Computed values

We ran r2SCAN+rVV10 shifted to the HSE06 gap on ZnC2H6 (P21/c) and found that its refractive index at long wavelengths is 1.71, its electronic permittivity is 2.92, its refractive index at 589 nm is 1.74, its birefringence at long wavelengths is 0.087, its birefringence at 589 nm is 0.098 and its Abbe number is 33.
When monoclinic TlTaOBr<sub>4</sub> (C2) is calculated with r2SCAN+rVV10 shifted to the HSE06 gap, the refractive index at long wavelengths is 2.31, the electronic permittivity is 5.32, the refractive index at 589 nm is 2.50, the birefringence at long wavelengths is 0.201, the birefringence at 589 nm is 0.336 and the onset of direct absorption at 1 per μm is 2.60 eV.